## TlCaTeBr [R3m, #160]
r2SCAN+rVV10 results
Tl 6s electron count per atom (filled states): 1.9
occupied Tl 6s band center relative to the valence band maximum: -4.52 eV
Tl 6p electron count per atom (filled states): 1.1
Te 5s electron count per atom (filled states): 1.8
occupied Te 5s band center relative to the valence band maximum: -10.05 eV
Te 5p electron count per atom (filled states): 4.9